When V2GaS4 [I41/amd] (-1% uniaxial strain along [110]) is calculated with r2SCAN, the average volume per atom is 18.2 Å³/atom. We ran rVV10 on C13H9BrN2O2Te [P2_1/c] and found that its lowest zone-center optical phonon frequency (negative if imaginary) is 15.67 cm⁻¹. We ran PBEsol on Al3Rh [P6_3/mmc] and found that its lowest zone-center optical phonon frequency (negative if imaginary) is 86.82 cm⁻¹, its power reflection coefficient at 589 nm is 45.22 %, its index of refraction at 589 nm is 3.574, its 589 nm extinction coefficient is 2.275 and its 193 nm extinction coefficient is 2.864. We ran TASK on 3R-NbS2 [R3m] (+3% uniaxial strain along [11-20]) (remark: doubtful: the average over energy may be far from the value at the Fermi level itself, and can even change the other way) and found that its electronic DOS in a window of about ±0.2 eV centered on the Fermi energy is 0.873 states/eV per atom.